Compound & Symmetry & Functional & Remark & E$_{mix}$ (ref. LaPd$_{6}$Sb and LaPt$_{6}$Sb, both P4/mmm) [meV atom⁻¹] \\
\hline
Pt$_{2}$Pd$_{4}$LaSb & P-4m2 & MS1 & doubtful: it includes the strain energy of another functional's geometry & -15.34 \\